Compound & Space group & Case & Functional & Result \\
\hline
MnCo$_{3}$Ga$_{4}$ & P4/mmm, No. 123 & - & PET-OMat-S (machine-learned potential) & V/N 12.3 Å3/atom \\
LaPt2SnP & P4/nmm & (110) surface, 4.5 Å film & r2SCAN & ⟨d$_{NN}$⟩ 2.616 Å; z$_{max}$ − z$_{min}$ of the slab's atomic positions 2.983 Å; closest atom–atom distance 2.463 Å \\